1. half-Heusler lithium zinc arsenide: SCAN mean electron mass 0.08 m_e
2. Sc3In2N5 in C2/m: PBE mean electron mass 0.57 m_e